Computed values

DFT-PBE gives the PdTeSe (11-20) surface in No. 156 (thickness t = 9.9 Å) a density of states within about 0.2 eV of the Fermi energy of 0.291 states/eV per atom.
DFT-r2SCAN gives a (010) slab of PtGe (ca. 7 Å thick, outermost platinum exchanged for palladium) a density of states within about 0.2 eV of the Fermi energy of 0.370 states/eV per atom.
DFT-r2SCAN predicts that the RuVO₄ (010) surface in No. 14 (thickness t = 9.5 Å) has a density of states within about 0.2 eV of the Fermi energy of 0.604 states/eV per atom.
rSCAN gives the ordered Sn₀.₅Ge₀.₂₅Si₀.₂₅ (010) surface in No. 8 (thickness t = 11.0 Å) (remark: doubtful) a density of states within about 0.2 eV of the Fermi energy of 0.310 states/eV per atom.